Calculated properties

- In3Zr3Hf2 in No. 71: r²SCAN G-modulus 46.7 GPa, modulus of elasticity in tension 122 GPa, Poisson ratio 0.31, ρ 9.17 g/cm³, B 105 GPa, universal anisotropic index 1.6
- Sn3Ir2RhMg3 in No. 189: r²SCAN G-modulus 47.5 GPa, modulus of elasticity in tension 126 GPa, Poisson ratio 0.32, ρ 9.44 g/cm³, B 109 GPa, universal anisotropic index 0.79
- NaCl-type yttrium monoselenide: r²SCAN G-modulus 35.2 GPa, modulus of elasticity in tension 92.7 GPa, Poisson ratio 0.32, ρ 5.84 g/cm³, B 84.7 GPa, universal anisotropic index 4.6 [expt.: bulk modulus 82 GPa]
- ZnIrMo in No. 99: r²SCAN G-modulus 124 GPa, modulus of elasticity in tension 312 GPa, Poisson ratio 0.26, ρ 13.6 g/cm³, B 209 GPa, universal anisotropic index 0.68
- cesium hydrogen sulfide in No. 87: r2SCAN+rVV10 G-modulus 11.7 GPa, modulus of elasticity in tension 29.0 GPa, Poisson ratio 0.24, ρ 3.65 g/cm³, B 18.3 GPa, universal anisotropic index 0.12
- Zn5Mn in No. 65: r²SCAN G-modulus 44.5 GPa, modulus of elasticity in tension 115 GPa, Poisson ratio 0.29, ρ 7.57 g/cm³, B 92.4 GPa, universal anisotropic index 0.15
- PdNi2Nb in No. 59: r²SCAN G-modulus 69.2 GPa, modulus of elasticity in tension 188 GPa, Poisson ratio 0.36, ρ 9.98 g/cm³, B 223 GPa, universal anisotropic index 0.94
- Mn2Ge in I4/mmm: r²SCAN G-modulus 49.3 GPa, modulus of elasticity in tension 124 GPa, Poisson ratio 0.26, ρ 6.82 g/cm³, B 84.9 GPa, universal anisotropic index 0.69
- Y4Se7S in No. 1: r²SCAN G-modulus 42.2 GPa, modulus of elasticity in tension 107 GPa, Poisson ratio 0.26, ρ 5.69 g/cm³, B 74.9 GPa, universal anisotropic index 0.47
- MnCoAl2 in P4/mmm: r²SCAN G-modulus 100 GPa, modulus of elasticity in tension 235 GPa, Poisson ratio 0.17, ρ 5.62 g/cm³, B 119 GPa, universal anisotropic index 1.2
- Bi2Ge3Se6 in No. 160: r2SCAN+rVV10 G-modulus 18.6 GPa, modulus of elasticity in tension 46.9 GPa, Poisson ratio 0.26, ρ 6.52 g/cm³, B 30.2 GPa, universal anisotropic index 1.9
- Ni6TaTi in No. 187: r²SCAN G-modulus 98.2 GPa, modulus of elasticity in tension 258 GPa, Poisson ratio 0.31, ρ 10.3 g/cm³, B 230 GPa, universal anisotropic index 0.39